DFT results

clean Cu(111) vs. amorphous SiO2 with 4.1 OH/nm², initial uptake of HfCl4 after the inhibitor 2,2,6,6-tetramethyl-3,5-heptanedione (enol) (100 Pa; a layer with a one-molecule gap in each cell wherever it stays), 10 Pa precursor partial pressure / transition-state theory on r²SCAN+rVV10 (no better than guessing on published processes) (remark: this method missed its lab check on sticking probabilities; first steps on ideal surfaces, not a film's selectivity; one patch of a glass that a learned potential made; the limits are for a further step that takes 1 s or no time; the slab has a lower form; this approach missed its lab check on selectivity; uptake on Cu(111) is rough; uptake on SiO2 may be too low) / lower limit of log10 of the uptake rate on Cu(111) over that on SiO2 (250 °C) -2.7 / lower limit of log10 of the uptake rate on Cu(111) over that on SiO2 (350 °C) -4.8 / upper limit of log10 of the uptake rate on Cu(111) over that on SiO2 (250 °C) 0.0 / upper limit of log10 of the uptake rate on Cu(111) over that on SiO2 (350 °C) 0.0